Computed values

At the optB88-vdW//rev-vdW-DF2 level, CH$_3$C(NH)NH$_2$* → CH$_3$C(N)NH$_2$* + H* on Al/Co-terminated CoAl(110) (remark: not checked against measurements) shows a reaction energy with each species adsorbed separately of -0.89 eV.
According to r2SCAN+rVV10, the reaction O-H* + BuCN → O-(BuCN·H)* (BuCN = pentanenitrile) on amorphous SiO2 with 4.1 OH per nm² (1.45 nm² cell) (remark: not checked against measurements; one patch of a glass that a learned potential made; the slab has a lower form) has a reaction energy from the separated reactants to the adsorbed products of -0.51 eV.
At the RPBE//r2SCAN+rVV10 level, the reaction Ge2H5* → GeH2* + GeH3* (decomposition of an adsorbed fragment; the group's GeH3 moves to a surface Si atom that is two bonds from its site, and its Ge atom bonds to a surface Si atom that is bonded to its site) at the two atoms of one dimer (Si-Ge2H5 and Si-H) on otherwise clean Si0.5Ge0.5(001)-2×1, strained to the lattice of Si (−2.0%) (2.36 nm² cell) (remark: not checked against measurements; one random arrangement of the alloy) shows a ΔE$_r$ (product at best site found) of -0.45 eV.
At the r2SCAN+rVV10//rev-vdW-DF2 level, the surface reaction cyclo[CH$_2$CH$_2$CHCHCH](ads) → CpH(ads) + H(ads) on Al/Rh-terminated RhAl(110) (remark: not checked against measurements) shows a reaction energy with each species adsorbed separately of -0.53 eV.
At the RPBE//rev-vdW-DF2 level, CHOH* → COH* + H* on N/Ti-terminated TiN(100) (remark: not checked against measurements) shows a reaction energy with each species adsorbed separately of 0.99 eV.
At the rev-vdW-DF2//r2SCAN+rVV10 level, the reaction Ru(C6H6)(chd) → C12H13Ru* + H* (by C-H scission; Ru(C6H6)(chd) = (benzene)(1,3-cyclohexadiene)ruthenium) at a full inhibitor layer of (dimethylamino)trimethylsilane (bound by SiMe3(NMe2) → SiC5H14N* + ½ H2; 1.9 per nm²), less one molecule per cell, on pristine Ru(0001) (1.57 nm² supercell) (remark: not checked against measurements) shows a reaction energy from the separated reactants to the adsorbed products of -1.90 eV.
At the RPBE//rev-vdW-DF2 level, SiSiSi* → Si$_2$* + Si* on Ir(211) (remark: not checked against measurements; an adsorbate's atoms are at most weakly bonded to each other) shows a reaction energy with each species adsorbed separately of 0.54 eV.
At the optB88-vdW//r2SCAN+rVV10 level, the reaction C5H13O2Si* + H* → C3H8 + C2H6O2Si* at a full inhibitor layer of trimethoxy(propyl)silane (bound by Si(nPr)(OMe)3 + H* → SiC5H13O2* + CH4O; 2.0 per nm²) on amorphous TiO$_2$ with 4.1 OH/nm² (1.46 nm² supercell) (remark: r2SCAN+rVV10 missed its lab check on layers' densities and losses; one patch of a glass that a learned potential made; other bonds change too) shows an energy change of reaction, with the products still adsorbed of 0.02 eV, a reaction energy to the separated products of 0.40 eV and a ΔE$_{des}$ (gaseous product) of 0.38 eV.
According to RPBE//rev-vdW-DF2, MoO((CH$_3$)$_3$CN)* → MoO* + (CH$_3$)$_3$CN* on the Mo(111) surface (remark: this method puts whole depositions too far uphill) has a reaction energy with each species adsorbed separately of 0.73 eV.
According to rev-vdW-DF2, the reaction CHC* → C2* + H* on Si-terminated Mo5Si3(110) (remark: not checked against measurements) has a reaction energy with each species adsorbed separately of 0.90 eV.
According to HSE06-D3(BJ)//r2SCAN+rVV10, the reaction SiH4(g) + H* → SiH3* + H2(g) (exchange with a surface group; the molecule's H atom bonds to the surface group's H atom, and the rest of the molecule stays on the surface) at a surface N adatom on AlN (0001) growth surface, 2×2, with N adatoms and H surface coverage (1.00 nm² surface cell) (remark: not checked against measurements; other bonds change too; the product isn't quite the equation's) has an energy change on going from the separated reactants to the separated products of 2.34 eV and a desorption energy of the volatile product of 0.12 eV.
At the rev-vdW-DF2//r2SCAN+rVV10 level, the reaction H* + H* → H2(g) (recombinative desorption) at an atom of a step's edge and a top atom bonded to it (C-H and Si-H) on H-terminated 4H-SiC(0001) with bilayer steps (2.62 nm² surface cell) (remark: not checked against measurements) shows a reaction energy to the separated products of 2.84 eV, a ΔE$_{rxn}$ (adsorbed products, before desorption) of 2.75 eV and a desorption energy of the volatile product of 0.09 eV.
At the rev-vdW-DF2 level, RhO(CH$_2$CHCHCH$_2$)* → RhO* + CH$_2$CHCHCH$_2$* on Rh(111) (remark: this method puts whole depositions too far uphill) shows a reaction energy with each species adsorbed separately of 0.24 eV.
According to rev-vdW-DF2, SiIN(C(CH$_3$)(NCH$_3$))(CH$_3$)* → SiN(C(CH$_3$)(NCH$_3$))(CH$_3$)* + I* on the Ni/Si-terminated NiSi(111) surface (remark: not checked against measurements) has a reaction energy with each species adsorbed separately of -0.91 eV.
At the rev-vdW-DF2//r2SCAN+rVV10 level, the reaction O-[C3H7Cl2Si]* + Hf(NMe2)4 → O-Hf(NMe2)3* + [C3H7Cl2Si]NMe2* (Hf(NMe2)4 = tetrakis(dimethylamido)hafnium) at a full inhibitor layer of trichloro(propyl)silane (bound by Si(nPr)Cl3 + H* → SiC3H7Cl2* + HCl; 2.5 per nm²), less one molecule per cell, on amorphous HfO2 with 6.7 OH per nm² (1.19 nm² cell) (remark: not checked against measurements; one patch of a glass that a learned potential made) shows a reaction energy from the separated reactants to the adsorbed products of -0.76 eV.
According to RPBE//rev-vdW-DF2, the splitting of surface-bound SiH into adsorbed hydrogen and silicon atoms on Cu(111) (remark: not checked against measurements) has a reaction energy with each species adsorbed separately of 0.30 eV.
According to RPBE//r2SCAN+rVV10, the reaction SiHSiH3(g) + H* → SiH2(SiH3)* (insertion in a surface bond) at a surface Si atom that is rebonded to a step on stepped Si(001)-2x1:H surface, SB steps, rebonded edge structure (4.73 nm² surface cell) (remark: not checked against measurements; a structure isn't fully relaxed) has a reaction energy relative to the separated reactants of -2.33 eV.
At the optB88-vdW//r2SCAN+rVV10 level, the reaction MoO2Cl2 → MoO2Cl* + Cl* at a full inhibitor layer of acetylacetone (enol) (bound by Hacac → C5H7O2* + H*; 2.6 per nm²) on bare TiSi$_2$ (C54) (001) (1.57 nm² supercell) (remark: not checked against measurements; other bonds change too; the inhibitors move aside, over an unknown barrier; the slab has a lower form) shows a reaction energy from the separated reactants to the adsorbed products of -1.64 eV.
According to r2SCAN on r2SCAN+rVV10 geometries, the reaction Si-Si + H2O → Si-OH + H-Si of one molecule with one Si-Si bond in a-SiO_x with x = 1.5 (simulation cell: Si$_{44}$O$_{66}$) (at one representative 2.33 Å bond, attacked Si coordinated to 3 O and 1 Si, leaving Si coordinated to 1 O and 3 Si at 104°, 108° and 114° to that bond) (remark: the same calculation in r2SCAN+rVV10 missed its lab check on reaction energies; the glass is a bond-switching model) has a ΔE$_{rxn}$ (vs. free molecule + empty glass, negative = favourable) of -0.42 eV.
According to rev-vdW-DF2, the reaction CHNH* → CNH* + H* on W(110) (remark: not checked against measurements) has a reaction energy with each species adsorbed separately of -0.01 eV.
According to r2SCAN+rVV10//rev-vdW-DF2, loss of one Cl atom from adsorbed CH$_3$Cl to the surface, forming CH$_3$* and Cl*, on Si-terminated MoSi$_2$(112) in the tetragonal phase (remark: not checked against measurements) has a reaction energy with each species adsorbed separately of -2.60 eV.
According to rev-vdW-DF2, CH$_3$* → CH$_2$* + H* on Ni(111) (remark: not checked against measurements) has a reaction energy with each species adsorbed separately of 0.02 eV.
At the r2SCAN on r2SCAN+rVV10 geometries level, the reaction Si-O + H2 → Si-H + H-O of one molecule with one Si-O bond in low-k organosilicate glass (SiCOH) with a 1:1 CH3:Si ratio (Si$_{22}$C$_{22}$O$_{33}$H$_{66}$ supercell) (averaged over 3 representative bonds) (remark: the same calculation in r2SCAN+rVV10 missed its lab check on reaction energies; the glass is a bond-switching model) shows a ΔE$_{rxn}$ (vs. free molecule + empty glass, negative = favourable) of 1.30 eV.
At the ωB97M-V//r2SCAN+rVV10 level, the reaction C2H3O2* + H* → AcOH at a full inhibitor layer of acetic acid (bound by AcOH + OH* → C2H3O2* + H2O; 5.4 per nm²) on amorphous Al2O3 with 7.2 OH per nm² (1.11 nm² cell) (remark: r2SCAN+rVV10 missed its lab check on layers' densities and losses; one patch of a glass that a learned potential made; other bonds change too; the slab has a lower form) shows a reaction energy to the separated products of 1.86 eV and a ΔE$_{des}$ (gaseous product) of 0.52 eV.